Computed values

1. formation of RhH$_2$(NH$_2$)(PF$_3$)$_3$ from RhH(PF$_3$)$_3$ and NH$_3$ by gas-phase oxidative addition: ωB97X-D3(BJ) (remark: a species has a lower, rearranged form; a species is a high-lying triplet, not what would really form) N···H separation in the product after cleavage of this bond 2.94 angstrom, product Mayer bond order for the broken nitrogen–hydrogen bond 0.00, newly formed Rh–N bond distance in the product 2.66 angstrom, MBO(Rh–N) for the new bond in the product 0.14, newly formed Rh–H bond distance in the product 1.61 angstrom, MBO(Rh–H) for the new bond in the product 0.85